With r²SCAN, we obtain for MnRhP in P-62m a total magnetic moment per atom of 0.00 Bohr magnetons per atom. In the lab, MnRhP (P-62m) shows a saturation moment per atom of 1 μB (Fe2P type). Calculations on In2CrSbO8 in Cmmm with r²SCAN+U yield a total magnetic moment per atom of 0.00 Bohr magnetons per atom. Calculations on InWO4 in P21/c with r²SCAN+U yield a total magnetic moment per atom of 0.00 Bohr magnetons per atom. With r²SCAN, we obtain for In2Ru2O7 in Fd-3m a total magnetic moment per atom of 0.00 Bohr magnetons per atom. With r²SCAN, we obtain for ZnScCrS4 in Imma a total magnetic moment per atom of 0.00 Bohr magnetons per atom. With r²SCAN, we obtain for Na4IrO4 in I4/m a total magnetic moment per atom of 0.00 Bohr magnetons per atom. Calculations on NaNiH3 in Pm-3m with r²SCAN yield a total magnetic moment per atom of 0.00 Bohr magnetons per atom. With r²SCAN, we obtain for Mn2VS4 in P-1 a total magnetic moment per atom of 0.00 Bohr magnetons per atom. Calculations on SrMnOSe in P21/m with r²SCAN yield a total magnetic moment per atom of 0.00 Bohr magnetons per atom. With r²SCAN, we obtain for CaNb3O8 in Cm a total magnetic moment per atom of 0.08 Bohr magnetons per atom. With r²SCAN, we obtain for AgRu(SO4)2 in C2/m a total magnetic moment per atom of 0.00 Bohr magnetons per atom. With r²SCAN, we obtain for Y3IrO7 in Cmcm a total magnetic moment per atom of 0.00 Bohr magnetons per atom. Calculations on NiRh2F12 in P-1 with r²SCAN+U+rVV10 yield a total magnetic moment per atom of 0.00 Bohr magnetons per atom. Calculations on MgZnFe4O8 in R3m with r²SCAN+U yield a total magnetic moment per atom of 0.71 Bohr magnetons per atom. Experiment gives Mg0.5Zn0.5Fe2O4 (alloy, Fd-3m) a saturation moment per atom of 0.7 μB. With r²SCAN+U, we obtain for SrCo4O8 in C2/m a total magnetic moment per atom of 0.00 Bohr magnetons per atom.